First-principles data

Q: What does harmonic transition-state theory on rev-vdW-DF2 give for the reaction Ni(CH2CHCH2)2* → Ni(CH2CHCH2)* + CH2CHCH2* on Ni-terminated δ-Ni2Si(100) (axes b < a < c) precovered with 7.6 H per nm² (1.05 nm² of surface per periodic cell) (remark: this method missed its lab check on clean surfaces' barriers; may be too fast, as any rise to the separated fragments isn't counted)?
A: The log10 of the forward rate constant in s⁻¹ (200 °C) is 12.3, the log10 of the forward rate constant in s⁻¹ (300 °C) is 12.4, the log10 of the forward rate constant in s⁻¹ (400 °C) is 12.4 and the log10 of the reaction probability per collision from the gas (300 °C, if the layer doesn't block it) is 0.0.

Task: estimate the r2SCAN ΔSCF result for a vanadium-on-Ge substitution in tetragonal GeO2 (charge +1, atom: Ge with 6 O at 1.86 to 1.92 Å, 2.9 Å from the defect) (remark: such values missed their lab check).
Answer: core-level Ge 2p binding-energy shift (relative to the perfect crystal) 0.40 eV, initial-state part of the Ge 2p shift (relative to the perfect crystal) 0.48 eV and final-state (screening) part of the Ge 2p shift (relative to the perfect crystal) -0.08 eV

Q: What does G0W0@ωB97X-D3(BJ)//ωB97X-D3(BJ) give for gaseous FeCl3 (name: iron trichloride) (remark: not checked against measurements)?
A: The binding energy of occupied level 1 (counted from the highest, with levels of like energy grouped) is 11.6 eV, the binding energy of occupied level 2 (counted from the highest, with levels of like energy grouped) is 11.6 eV, the binding energy of occupied level 3 (counted from the highest, with levels of like energy grouped) is 12.2 eV, the binding energy of occupied level 4 (counted from the highest, with levels of like energy grouped) is 12.3 eV, the binding energy of occupied level 5 (counted from the highest, with levels of like energy grouped) is 12.3 eV and the binding energy of occupied level 6 (counted from the highest, with levels of like energy grouped) is 12.7 eV.

Task: estimate the RPBE//r2SCAN+rVV10 result for the reaction Al* + 3 F* + 3 Hacnac(g) → Al vacancy + Al(acnac)3(g) + 3 HF(g) (acnac = 4-iminopent-2-en-2-olate) at a top Al atom (originally bonded to 6 F) on α-AlF3(01-12), six-coordinated site (simulation cell with a 1.92 nm² cross-section parallel to the surface) (remark: r2SCAN+rVV10 missed its lab check on which materials etch).
Answer: overall reaction energy per atom removed 3.88 eV

Task: estimate the transition-state theory with Eckart tunneling on CCSD(T)//ωB97X-D3(BJ) result for gas-phase ligand exchange between TaHCl4 and SiH4 to form TaH2Cl3 and SiH3Cl (remark: not checked against measurements; its basis overbinds saddles with such heavy atoms, so the barrier is probably too low).
Answer: log10 of the rate constant in cm³ molecule⁻¹ s⁻¹ (100 °C, high-pressure limit) -26.2, log10 of the rate constant in cm³ molecule⁻¹ s⁻¹ (200 °C, high-pressure limit) -23.5, log10 of the rate constant in cm³ molecule⁻¹ s⁻¹ (300 °C, high-pressure limit) -21.7 and log10 of the rate constant in cm³ molecule⁻¹ s⁻¹ (400 °C, high-pressure limit) -20.5

Q: What does PBEsol on HSE06 geometries give for Mg on a lattice site (Mg_Ge) in Ge-I (at the measured lattice, charge -1, spin 1/2, about Cs symmetry, nucleus: Ge with 4 Ge at 2.42 to 2.45 Å, 2.42 Å from the atom with the most spin) (remark: not fully relaxed; probably depends on the cell's size; sensitive to the k-mesh; the isotropic part lacks core polarization)?
A: The isotropic ⁷³Ge hyperfine coupling a is 0.63 MHz and the axial ⁷³Ge hyperfine coupling b (A∥ = a + 2b) is -0.69 MHz.

Q: What does r2SCAN+rVV10 give for the reaction TiCl4 → TiCl3* + Cl* (dissociative adsorption) on monolayer MoS2, with one top S in 16 missing (1.40 nm² cell) (remark: the saddle may be that of another motion)?
A: The Ti-S distance at the transition state (a bond that the reaction forms) is 2.70 Å, the Cl-Mo distance at the transition state (a bond that the reaction forms) is 2.62 Å, the Ti-Cl distance at the transition state (a bond that the reaction breaks) is 2.43 Å and the lower bound on the transition state's imaginary frequency is 16 cm-1.

Task: estimate the LAK ΔSCF on r2SCAN geometries result for the O atom (of those within 4 Å) whose 1s level changes most at an O vacancy holding one H (charge -1; with two electrons trapped on metals) in non-crystalline In-Ga oxide of metal composition In:Ga = 1:1 (remark: not checked against measurements; a learned potential made the glass; without the cell's charged background, about 0.2 eV higher per unit of positive charge; some sites may ionize in a larger cell; some sites aren't minima in HSE06; some sites include a lasting rearrangement of the glass; most sites are probably less stable than at charge +1).
Answer: core-level O 1s binding-energy shift (relative to its element's mean in the defect-free film, mean over 33 sites) -0.38 eV, core-level O 1s binding-energy shift (relative to its element's mean in the defect-free film, lowest of 33 sites) -1.35 eV, core-level O 1s binding-energy shift (relative to its element's mean in the defect-free film, highest of 33 sites) 1.27 eV, core-level O 1s binding-energy shift (relative to its element's mean in the defect-free film, mean over the 10 sites where it's bonded to 2 In and 1 Ga) -0.51 eV, core-level O 1s binding-energy shift (relative to its element's mean in the defect-free film, mean over the 4 sites where it's bonded to 3 In) -0.94 eV and core-level O 1s binding-energy shift (relative to its element's mean in the defect-free film, mean over the 6 sites where it's bonded to 3 In and 1 Ga) -0.36 eV

Task: estimate the PBE0-D3(BJ)/SMD//B3LYP-D4 result for aqueous acid attack by H3O⁺ on cluster-modeled ZrO2 (Zr(OH)3-OZr(OH)3) with hydrolytic Zr-O bond rupture (no extra explicit waters, [etchant] = 1 mol/L, by hydrolysis) (remark: this method missed its lab check; the metal has fewer neighbors than in many solids, so may react far more easily than its film; the metal may hold too few waters; with so few waters the barrier may be far off; ωB97M-V's barriers on metals are below measured ones; forms with a further bridge, which can be much lower, were left out).
Answer: Gibbs energy barrier at 25 °C (largest rise from the reactants or any minimum reached first) 55.6 kJ/mol and log10 of the Eyring rate per bond in s⁻¹ (25 °C, 1 mol/L of etchant) 3.1

Q: What does rev-vdW-DF2 give for a vacancy of Sn beside an adatom of H in free-standing monolayer 1T-SnS2 (remark: such values missed their lab check)?
A: The transition level above valence band (+1/0) is 1.02 eV, the transition level below conduction band (+1/0) is 0.46 eV, the transition level relative to the vacuum level (+1/0) is -5.93 eV, the transition level above valence band (0/-1) is 1.43 eV, the transition level below conduction band (0/-1) is 0.05 eV and the transition level relative to the vacuum level (0/-1) is -5.51 eV.

Task: estimate the rev-vdW-DF2 result for an ordered monolayer of the phosphonic acid C6H2F5O3P (R-PO(OH)2 → RPO3H* + ½ H2, R = pentafluorophenyl) on bare Ru(0001) (3.97 molecules per nm², 2 per cell) (remark: this kind of calculation missed its lab check; such tilts were far too large).
Answer: mean tilt of the tails from the surface normal 8.5 degrees

Q: What does DFT-PBEsol give for polar orthorhombic (Pca21) HfO2 with Y on 6.25% of the cation sites and W on 3.12% of the cation sites (mechanically free, single Hf29Y2WO64 SQS, monodomain, long axis as 1, polarization as 3, sign of P taken from the fluorite reference) (remark: not checked against measurements)?
A: The elastic constant C44 is 88 GPa, the elastic constant C55 is 87 GPa and the elastic constant C66 is 126 GPa.

Task: estimate the RPBE on rescaled r2SCAN geometries result for an unsupported Ø 0.58 nm nanowire with [2-1-10] axial orientation, made of Pd2Al3 in P-3m1, No. 164 (7-atom Al4Pd3 repeat unit, axial transport at 300 K) (remark: not checked against measurements).
Answer: ballistic conductance (Fermi level shifted by -0.2 eV) 2.70 G₀, ballistic conductance (Fermi level shifted by -0.1 eV) 4.81 G₀, ballistic conductance (Fermi level shifted by +0.1 eV) 4.54 G₀ and ballistic conductance (Fermi level shifted by +0.2 eV) 4.09 G₀

Q: What does rev-vdW-DF2 give for a bilayer of GaSe-type Ga2SSe (S-Ga-Ga-Se from the bottom) on PtSe2 in AbC AbbA stacking (stacking order: bottom → top, anions: uppercase, in-plane lattices: strained to match) (remark: not checked against measurements)?
A: The valence band maximum relative to the vacuum above is -5.320 eV and the conduction band minimum relative to the vacuum above is -4.120 eV.

Task: estimate the DFT-HSE06 result for an interstitial Ag atom (Ag_i) in GaAlSb2 in P-4m2, No. 115 (chemically ordered alloy) (remark: a lower state may be missing; the guest may have taken a host atom's site; this method missed its lab check).
Answer: lowest stable charge -1 e

Task: estimate the harmonic transition-state theory on rev-vdW-DF2 result for CCO* dissociation to C2* + O* on CHC/Rh(111) with 3.0 CHC species/nm² (1.01 nm² of surface per periodic cell) (remark: this method missed its lab check on clean surfaces' barriers).
Answer: log10 of the forward rate constant in s⁻¹ (200 °C) -16.5, log10 of the forward rate constant in s⁻¹ (300 °C) -11.4, log10 of the forward rate constant in s⁻¹ (400 °C) -7.9 and log10 of the backward rate constant in s⁻¹ (300 °C, per site at unit coverages) -0.5

Q: What does PBEsol on rescaled r2SCAN geometries give for an isolated 1.12 nm thick (110) slab of W in Im-3m, No. 229 (slab of 5 atomic layers, ordered O adlayer (7 atoms/nm²) on the top surface)?
A: The density of states at the Fermi level (per atom of the conductor) is 0.585 states/(eV atom).

Q: What does LAK on r2SCAN geometries give for an O vacancy holding one H (charge 0; as H on metal; the missing O was bonded to 4 Ga; nearest metals Ga at 1.7 Å, Ga at 2.2 Å, Ga at 2.2 Å, Ga at 2.3 Å and Ga at 3.4 Å) in amorphous Ga2O3 (remark: not checked against measurements; a learned potential made the glass; this form is never the stable one in HSE06)?
A: The standard deviation of the whole ESR pattern from In, Ga and H hyperfine splittings is 207.8 mT, the standard deviation of the whole ESR pattern from In, Ga and H hyperfine splittings (without the nucleus that adds most) is 8.9 mT and the participation ratio of the spin (as a share of a cell of about 180 atoms) is 0.020.

Task: estimate the r2SCAN on HSE06 geometries result for S on O's site next to interstitial Na in α-quartz SiO2 in P3221 (charge 0, spin 1/2, about C1 symmetry, nucleus: S with 2 Si at 2.06 to 2.24 Å and 1 Na at 2.69 Å, part of the defect, 2.24 Å from the atom with the most spin).
Answer: quadrupole coupling eQVzz/h of ³³S -18.7 MHz and net spin on the atom (in its Voronoi cell) 0.025 electrons

Task: estimate the LAK with a full core hole on r2SCAN geometries result for an O atom (neighbours Ga at 1.90 Å (which has 5 O), In at 2.10 Å (6 O), In at 2.15 Å (6 O)) in amorphous multicomponent oxide with In, Ga and Zn cations in a mole ratio of 3:2:1 (no defects, quench #3, broadening = 1 eV, energy calibrated to expt. ZnO peak) (remark: such values missed their lab check; a learned potential made the glass).
Answer: onset of the O K-edge absorption (where the cross-section reaches 0.25 Mb) 531.55 eV, centroid of the O K-edge absorption (over 528 to 548 eV) 538.43 eV, peak energy of the O K-edge absorption (1st of 4 peaks) 533.3 eV, peak energy of the O K-edge absorption (2nd of 4 peaks) 538.2 eV, peak energy of the O K-edge absorption (3rd of 4 peaks) 540.0 eV and peak energy of the O K-edge absorption (4th of 4 peaks) 545.0 eV

Task: estimate the PBEsol ΔSCF on r2SCAN+rVV10 geometries result for an Al atom (bonded to 2 C and Cl, and to O of the surface) of intact adsorbed AlMe2Cl on bare anatase TiO2(101) (coverage 0.86 per nm²) (remark: not checked against measurements).
Answer: core-level Al 2p3/2 binding-energy shift (relative to Al bonded to 2 C and Cl in gaseous AlMe2Cl) -2.14 eV

Task: estimate the r2SCAN+rVV10 result for a short-circuited Pt(111)/Hf0.5Zr0.5O2(111)/Pt(111) capacitor with the film in the ferroelectric Pca2_1 phase (6 cation planes thick, ordered alloy, fcc Pt strained to fit the film, abrupt single-domain model, polarization counted from cubic fluorite, with 1/2 O added for each outermost cation at its top interface, polarized away from the top interface) (remark: not checked against measurements; an electrode reconstructed).
Answer: out-of-plane electric field in the film (negative if it opposes the polarization) -5.3 MV/cm

Task: estimate the r2SCAN with semicore states result for an O atom (bonded to 3 Ga at 1.84 to 2.07 Å) in non-crystalline Ga-Zn oxide of metal composition Ga:Zn = 5:1 (quenched, defect-free, sample ID 7) (remark: such values missed their lab check; a learned potential made the glass).
Answer: quadrupole coupling C_Q of ¹⁷O 5.17 MHz

Task: estimate the r2SCAN with a full core hole result for an O atom (neighbours Zn at 1.92 Å (which has 4 O), In at 2.04 Å (4 O), In at 2.11 Å (5 O); 3.0 Å from the defect) at an O vacancy (charge 0; the missing O was bonded to 2 In and 1 Ga; nearest metals Ga at 1.6 Å, In at 1.8 Å, In at 2.4 Å, Ga at 3.4 Å and In at 3.6 Å) in low-density a-InGaZnO4 (ρ = 4.75 g/cm³) (remark: such values missed their lab check; a learned potential made the glass).
Answer: shift of the onset of the O K-edge absorption (relative to the same atom without the defect) -0.25 eV and shift of the centroid of the O K-edge absorption (relative to the same atom without the defect) -0.03 eV